DFT results

compound	symmetry	experiment	theory	remark	theoretical band gap E_g [eV]
pyrochlore lanthanum dititanate	-	La2Ti2O7 (monoclinic perovskite, P21): band gap 3.8 eV	G0W0 with spin-orbit coupling	-	4.67
La5Sb4S	R-3m, rhombohedral	-	r2SCAN	-	0.00
CrSmTeO6	P-31c, trigonal	-	HSE06	4f levels left out	4.58
ZnCaO2	Pnma, orthorhombic	-	r2SCANh	-	3.56